When the reaction [C2H3O2]* + Ru(dmpd)2 → dmpd* + [C2H3O2]Ru(dmpd) (Ru(dmpd)2 = bis(2,4-dimethylpentadienyl)ruthenium) at a full inhibitor layer of acetic acid (bound by AcOH + OH* → C2H3O2* + H2O; 0.7 per nm²) on model SiOCH: methylated a-SiO2, 2.8 Si-CH3 nm⁻², 1.4 OH nm⁻² (surface cell area 1.45 nm², p = 10 Pa) is calculated with transition-state theory on r2SCAN+rVV10 (remark: not checked against measurements; a higher saddle may lie on the way; a spectator ligand has slipped on or left its metal; from a constrained structure, not a true saddle; one patch of a glass that a learned potential made; the by-product is still bonded; the slab may have a lower form; with estimated vibrations), the log10 of the net rate per site in s⁻¹, ignoring competing reactions (150 °C) is -38.0, the log10 of the net rate per site in s⁻¹, ignoring competing reactions (250 °C) is -30.8 and the log10 of the net rate per site in s⁻¹, ignoring competing reactions (350 °C) is -26.0.

We ran RPBE//rev-vdW-DF2 on the decomposition of *Al(CH3)3 to *Al(CH3)2 and *CH3 over Al-terminated θ-CuAl2(001) already covered by 5.5 Cl adatoms per nm² (lateral cell area: 1.46 nm²) (remark: the surface itself rearranges; the layer rearranges into a higher form than its reference, and a lower one may exist; it binds differently on the clean surface) and found that its energy of the transition state less that on the clean surface, both relative to the gas is 0.90 eV.

When interstitial H near the a-SiO2/a-InGaZnO4 interface (depth of 3.5 Å in amorphous InGaZnO4 from interface 1, 1 O neighbor(s) in charge state +1, 1 Ga neighbor(s) in charge state -1) is calculated with TASK (remark: one site in one model; shallow levels aren't counted), the stable charge across the gap of amorphous InGaZnO4 is 1 e.

We ran DFT-r2SCAN on the Σ = 5 (310) symmetric tilt boundary about [001] in fcc copper decorated with substitutional antimony (GB coverage: 1 Sb/(0.20 nm²), loading: tension along the GB normal, T: 0 K, lateral lattice: fixed, bicrystal: 40 sites, min. width: 3.6 Å, GB spacing: 12 Å, strain reference: clean bicrystal length) and found that its distance between the Cu-Cu neighbours that the load stretches most (at the highest stress) is 3.73 Å, its radius of the largest void, to the nearest nucleus (at the highest stress) is 2.2 Å and its largest lateral slip between neighbouring atoms (at the highest stress) is 0.6 Å.

We ran RPBE//rev-vdW-DF2 on CH3CC(a) → CH2CC(a) + H(a) on the Al-terminated (110) face of Al3Ti and found that its activation barrier from the adsorbed reactant is 1.28 eV.

When the gas-phase electron-impact dissociative ionization e + TiCl3(NH3) → TiCl3⁺ + NH3 + 2e is calculated with B2GP-PLYP-D3(BJ)//ωB97X-D3(BJ) (remark: not checked against measurements), the thermochemical threshold energy at 0 K is 10.03 eV.

When Ni substituting for Sc at the (111) coherent twin boundary in scandium trialuminide (Al3Sc) in Pm-3m (twinned by reflection) is calculated with r2SCAN (VASP) (remark: not checked against measurements; the reference site may not be converged; a lower structure may be missing), the segregation energy (on the site nearest the fault plane, negative if bound) is -0.158 eV, the segregation energy (on the lowest site near the fault, negative if bound) is -0.197 eV and the change in the fault energy per 1% of sites (of the Sc sites, estimated for a dilute random solution) is -2.6 mJ/m².

We ran rev-vdW-DF2 on r2SCAN+rVV10 geometries on the reaction Si-CH3 + HF → Si-F + CH4 of one molecule with one Si-CH3 bond in organosilicate glass (SiCOH) with one methyl group to each Si (modelled as Si22C22O33H66) (at one 1.84 Å bond picked as typical, with the attacked Si bonded to 3 O and 1 C, and the leaving C to 3 H and 1 Si at angles of 110°, 111° and 113° to the bond) (remark: the same calculation in r2SCAN+rVV10 missed its lab check on reaction energies; the glass is a bond-switching model) and found that its reaction energy (from the free gas and the empty glass, with the by-product removed to the gas, negative if favourable) is -1.44 eV.